Computed values

bare Ge(111), with adatoms and rest atoms (2×2), etch step PF3(g) → F (on 1 Ge) + PF2 (on 1 Ge) (PF3 breaking its P-F bond), 1.66 nm² cell | HSE06-D3(BJ)//r²SCAN+rVV10 (remark: its k-points omit Γ, so the gap may be too wide) | theoretical pre-reaction bandgap of the thin slab with surface states: 0.86 eV | position of the slab's highest filled level prior to reaction, with the vacuum level set to zero: -4.87 eV | slab LUMO energy vs. vacuum before the reaction step: -4.01 eV | theoretical transition-state bandgap of the thin slab with surface states: 0.74 eV | theoretical gap between the highest occupied and lowest unoccupied levels of the thin slab with adsorbed products, including surface states: 0.79 eV